Calculated properties

r2SCAN run on La2Pd3Si (lanthanum palladium silicide) in Fmmm, #69 finished: main component Vzz of the EFG tensor at Si = 2.07 ×10²¹ V/m², (Vxx − Vyy)/Vzz at the Si site = 0.33
r2SCAN run on Mg2VRh5B2 in P4/mbm finished: shear elastic modulus = 96.5 GPa, tensile modulus = 250 GPa, Poisson's ratio = 0.30, density = 8.31 g/cc, hydrostatic bulk modulus = 206 GPa, universal anisotropy index A^U = 0.13
r²SCAN+U shifted to the HSE06 gap run on Ba3Fe2PtO9 in P63mc finished: ordinary refractive index at 589 nm = 2.45, refractive index along the c axis at 589 nm = 2.48
r²SCAN+rVV10 run on K3Sc3ZrTe8 (potassium scandium zirconium telluride) in R-3m, #166 finished: main component Vzz of the EFG tensor at K = -1.21 ×10²¹ V/m², (Vxx − Vyy)/Vzz at the K site = 0.47, absolute value of eQV_zz/h at the potassium nucleus = 1.76 MHz, highest-frequency K NQR line = 0.911 MHz, main component Vzz of the EFG tensor at Sc = -0.61 ×10²¹ V/m², (Vxx − Vyy)/Vzz at the Sc site = 0.72
r²SCAN+rVV10 run on Sr4BiNTe in Cmcm, #63 finished: effective mass of electrons along the crystallographic c axis = 0.24 m_e, a-axis electron effective mass = 0.25 m_e, conduction-band effective mass along b = 0.88 m_e
r²SCAN+U run on Ba2Fe6O11 (barium iron oxide) in Pnnm, #58 finished: largest magnetic moment from the spin density integrated over an atomic sphere = 3.99 Bohr magnetons, average spin splitting in the highest 1 eV of occupied states = 0.002 eV, splitting between spin-up and spin-down bands averaged over the bottom 1 eV of empty states = 0.001 eV, min E(other magnetic orders) − min E(altermagnetic orders) = 15 meV per magnetic atom
r²SCAN+SOC run on C6H6O4 in P2_1/m, #11 finished: spin splitting of the valence band = 0.00 meV, valence-band spin-splitting constant = 0.00 eV Å, CB spin splitting = 0.00 meV, conduction-band spin-splitting coefficient α = 0.00 eV Å
r2SCAN run on B6C in R-3m, #166 finished: average B Bader charge = 0.30 e, average C Bader charge = -1.79 e
r2SCAN run on PrEr3S6 (praseodymium erbium sulfide) in P2_1/m, #11 finished: conduction-band density-of-states effective mass = 0.78 m_e, effective density of states in the conduction band at 300 K = 1.7e+19 cm^-3, CB1–CB2 separation = 0.63 eV, hole eff. mass = 0.73 m_e, hole DOS effective mass = 0.97 m_e, effective density of states for holes at T = 300 K = 2.4e+19 cm^-3
r2SCAN run on La2(HPO3)3·2H2O in P-1, #2 finished: ΔEf = -2.11 eV/atom
r²SCAN+U run on K2PuHfO6 (potassium plutonium hafnium oxide) in Fm-3m, #225 finished: magnitude of the Pu spin magnetic moment with spin-orbit coupling = 1.94 Bohr magnetons
r2SCAN run on intermetallic Ag2Au in I4/mmm, #139 finished: CIELAB lightness L* = 97, redness (a*) = -9, CIELAB yellow-blue coordinate b* = 26, CIELAB chroma C* = 27
r2SCAN run on Pd13Si2 (palladium silicide) in P-1, #2 finished: palladium 4d occupation number per atom = 9.3, Pd 4d-band center vs. EF (occupied states) = -2.65 eV, silicon 3p occupation number per atom = 2.5, Si 3p-band center vs. EF (occupied states) = -4.72 eV
r2SCAN run on Ir2SnSi (iridium tin silicide) in Pmmn, #59 finished: density of electronic states at εF = 0.25 per eV per atom
r2SCAN run on RbHPO3F in P2_1/c, #14 finished: average Rb Bader charge = 0.91 e, average H Bader charge = 0.67 e, average P Bader charge = 3.87 e, average O Bader charge = -1.53 e, average F Bader charge = -0.85 e
r2SCAN run on YAgO2 (yttrium silver oxide) in P6_3/mmc, #194 finished: effective mass of electrons in the (001) plane = 0.98 m_e, effective mass of electrons along the crystallographic c axis = 0.39 m_e